Calculated properties

Q: What does DFT-LDA give for Ti<sub>5</sub>In<sub>4</sub>Ge (P4/mmm)?
A: The density of states N(E) averaged over approximately E<sub>F</sub> ± 0.2 eV is 0.813 states/eV per atom.

Q: What does WC give for HfMnCoPt (Pmmm) ((001) plane strained biaxially by +1%)?
A: The density of states N(E) averaged over approximately E<sub>F</sub> ± 0.2 eV is 0.648 states/eV per atom, the average band velocity magnitude at E<sub>F</sub> is 3.528 10⁵ m/s, the near-E<sub>F</sub> spin polarization is -62.15 % and the largest local magnetic moment (spin contribution) is 3.086 μ_B.

Q: What does TM give for WNi<sub>7</sub> (Fm-3m)?
A: The density of states N(E) averaged over approximately E<sub>F</sub> ± 0.2 eV is 0.932 states/eV per atom, the near-E<sub>F</sub> spin polarization is -38.57 % and the largest local magnetic moment (spin contribution) is 0.797 μ_B.

Task: estimate the SCAN result for TiNbN2 (R-3m).
Answer: density of states N(E) averaged over approximately E<sub>F</sub> ± 0.2 eV 0.412 states/eV per atom and average band velocity magnitude at E<sub>F</sub> 7.283 10⁵ m/s

Q: What does PBEsol+U give for BaTaO<sub>3</sub> (Pm-3m)?
A: The density of states N(E) averaged over approximately E<sub>F</sub> ± 0.2 eV is 0.229 states/eV per atom, the G<sub>VRH</sub> is 99.96 GPa, the Young's modulus (Voigt–Reuss–Hill average) is 256.4 GPa, the second-order elastic constant C<sub>11</sub> is 388.6 GPa, the second-order elastic constant C<sub>12</sub> is 100.2 GPa and the second-order elastic constant C<sub>44</sub> is 77.94 GPa.

Q: What does r2SCAN+D4 give for In<sub>4</sub>NP<sub>2</sub>As (Pmm2)?
A: The density of states N(E) averaged over approximately E<sub>F</sub> ± 0.2 eV is 0.020 states/eV per atom.

Q: What does rVV10 give for RuI<sub>3</sub> (P-31m)?
A: The density of states N(E) averaged over approximately E<sub>F</sub> ± 0.2 eV is 1.107 states/eV per atom, the near-E<sub>F</sub> spin polarization is -26.80 %, the G<sub>VRH</sub> is 9.19 GPa, the Young's modulus (Voigt–Reuss–Hill average) is 24.02 GPa, the second-order elastic constant C<sub>11</sub> is 48.59 GPa and the second-order elastic constant C<sub>12</sub> is 18.69 GPa.

Q: What does WC give for Ta<sub>2</sub>W<sub>3</sub>Ni (C2) (under an applied pressure of 8 GPa)?
A: The density of states N(E) averaged over approximately E<sub>F</sub> ± 0.2 eV is 0.882 states/eV per atom.

Task: estimate the TPSS result for NbPt<sub>3</sub> (Pmmn) ((001) plane strained biaxially by +1%).
Answer: density of states N(E) averaged over approximately E<sub>F</sub> ± 0.2 eV 0.601 states/eV per atom

Q: What does r²SCAN give for Mo<sub>5</sub>Sn (Cmmm) (at the lattice parameters of Ta<sub>5</sub>Sn)?
A: The density of states N(E) averaged over approximately E<sub>F</sub> ± 0.2 eV is 1.022 states/eV per atom.

Task: estimate the SG4 result for NiSn (C2/m).
Answer: density of states N(E) averaged over approximately E<sub>F</sub> ± 0.2 eV 0.348 states/eV per atom

Task: estimate the GGA-PBEsol result for ZrTi<sub>2</sub>C<sub>3</sub> (Immm) (+1.2% shear, axes [100] and [001]).
Answer: density of states N(E) averaged over approximately E<sub>F</sub> ± 0.2 eV 0.153 states/eV per atom, energy relative to the unstrained structure 0.984 meV atom⁻¹ and tangential stress 2.416 GPa

Task: estimate the GGA-PBEsol result for MgIr<sub>8</sub> (I4/mmm).
Answer: density of states N(E) averaged over approximately E<sub>F</sub> ± 0.2 eV 0.976 states/eV per atom

Task: estimate the TM result for Ba<sub>2</sub>ScN<sub>4</sub> (I4/mmm) (at the lattice parameters of Ba<sub>2</sub>ScO<sub>4</sub>).
Answer: density of states N(E) averaged over approximately E<sub>F</sub> ± 0.2 eV 0.958 states/eV per atom

Q: What does MS-PBEl give for CoCd (P6/mmm) (FM configuration)?
A: The density of states N(E) averaged over approximately E<sub>F</sub> ± 0.2 eV is 0.544 states/eV per atom, the near-E<sub>F</sub> spin polarization is -37.47 % and the largest local magnetic moment (spin contribution) is 1.528 μ_B.

Q: What does BLYP give for LaOs<sub>2</sub>Zn<sub>2</sub>C (P4/mmm)?
A: The density of states N(E) averaged over approximately E<sub>F</sub> ± 0.2 eV is 0.545 states/eV per atom.

Q: What does r²SCAN give for TiCuSi (P6<sub>3</sub>/mmc)?
A: The density of states N(E) averaged over approximately E<sub>F</sub> ± 0.2 eV is 0.386 states/eV per atom, the G<sub>VRH</sub> is 93.04 GPa, the Young's modulus (Voigt–Reuss–Hill average) is 233.2 GPa, the second-order elastic constant C<sub>11</sub> is 315.0 GPa, the second-order elastic constant C<sub>12</sub> is 110.7 GPa and the second-order elastic constant C<sub>13</sub> is 102.4 GPa.

Q: What does GGA-PBEsol give for MnNi<sub>6</sub>Zn (P-6m2) (ε_[1-100] = -3.6%, uniaxial)?
A: The density of states N(E) averaged over approximately E<sub>F</sub> ± 0.2 eV is 1.075 states/eV per atom, the near-E<sub>F</sub> spin polarization is -27.60 %, the largest local magnetic moment (spin contribution) is 2.989 μ_B and the longitudinal stress in uniaxial tension (+) or compression (−) is -8.643 GPa.

Q: What does PBEsol+D3(BJ) give for CuAuSn (I4/mmm)?
A: The density of states N(E) averaged over approximately E<sub>F</sub> ± 0.2 eV is 0.300 states/eV per atom.

Q: What does DFT-LDA give for Ca5Au4Cd (P4/mmm) (remark: doubtful)?
A: The density of states N(E) averaged over approximately E<sub>F</sub> ± 0.2 eV is 0.669 states/eV per atom.

Task: estimate the GGA-PBEsol result for hexagonal Mn<sub>3</sub>Ge (ε_[0001] = -0.75%, uniaxial).
Answer: density of states N(E) averaged over approximately E<sub>F</sub> ± 0.2 eV 1.262 states/eV per atom, near-E<sub>F</sub> spin polarization 52.84 %, largest local magnetic moment (spin contribution) 1.451 μ_B, energy relative to the unstrained structure 0.881 meV atom⁻¹ and longitudinal stress in uniaxial tension (+) or compression (−) -2.575 GPa
Experiment gives unstrained Mn3Ge (hexagonal, P63/mmc) an ordered moment of 2 μB (for Mn, neutron diffraction).

Task: estimate the r2SCAN+D3(BJ)-ATM result for Ta<sub>3</sub>W<sub>3</sub>Ti<sub>2</sub> (Immm) (under an applied pressure of 12 GPa).
Answer: density of states N(E) averaged over approximately E<sub>F</sub> ± 0.2 eV 0.966 states/eV per atom

Task: estimate the AM05 result for TiPdSi<sub>2</sub> (Pmmm).
Answer: density of states N(E) averaged over approximately E<sub>F</sub> ± 0.2 eV 0.463 states/eV per atom and average band velocity magnitude at E<sub>F</sub> 4.432 10⁵ m/s

Task: estimate the r²SCAN result for CoPd<sub>4</sub>Ni<sub>2</sub>Cu (P4mm) ((001) plane strained biaxially by +2%).
Answer: density of states N(E) averaged over approximately E<sub>F</sub> ± 0.2 eV 0.965 states/eV per atom, near-E<sub>F</sub> spin polarization -69.72 %, largest local magnetic moment (spin contribution) 2.232 μ_B, energy relative to the unstrained structure 4.046 meV atom⁻¹ and direction-averaged in-plane stress σ<sub>ip</sub> (positive for tension) 2.465 GPa

Q: What does mBEEF give for BaMn<sub>2</sub>NP (Cmcm) (under an applied pressure of 2.5 GPa) (remark: not the ground state)?
A: The density of states N(E) averaged over approximately E<sub>F</sub> ± 0.2 eV is 0.741 states/eV per atom and the near-E<sub>F</sub> spin polarization is -5.26 %.

Task: estimate the HSE03 result for InGa3BAs5 (R3m) (at 8 GPa).
Answer: density of states N(E) averaged over approximately E<sub>F</sub> ± 0.2 eV 0.021 states/eV per atom

Task: estimate the r²SCAN result for HgS (Pm-3m) (at the lattice parameters of PbS).
Answer: density of states N(E) averaged over approximately E<sub>F</sub> ± 0.2 eV 1.211 states/eV per atom and average band velocity magnitude at E<sub>F</sub> 3.490 10⁵ m/s

Q: What does r²SCAN give for Li<sub>3</sub>Ga (Fm-3m)?
A: The density of states N(E) averaged over approximately E<sub>F</sub> ± 0.2 eV is 0.373 states/eV per atom and the average band velocity magnitude at E<sub>F</sub> is 8.596 10⁵ m/s.

Q: What does SCAN give for MgNi<sub>2</sub>Al (P6<sub>3</sub>/mmc)?
A: The density of states N(E) averaged over approximately E<sub>F</sub> ± 0.2 eV is 0.534 states/eV per atom and the ΔE (vs. P4/mmm phase) is 129.9 meV atom⁻¹.

Q: What does r2SCAN+rVV10 give for Ti<sub>2</sub>PdNiSi<sub>4</sub> (Pm)?
A: The density of states N(E) averaged over approximately E<sub>F</sub> ± 0.2 eV is 0.371 states/eV per atom.

Q: What does optB86b-vdW give for Au<sub>3</sub>In (I4/mmm)?
A: The density of states N(E) averaged over approximately E<sub>F</sub> ± 0.2 eV is 0.317 states/eV per atom and the average band velocity magnitude at E<sub>F</sub> is 10.60 10⁵ m/s.

Q: What does r2SCAN+rVV10 give for Zr<sub>2</sub>Co<sub>2</sub>Ag (P4/mbm)?
A: The density of states N(E) averaged over approximately E<sub>F</sub> ± 0.2 eV is 0.767 states/eV per atom.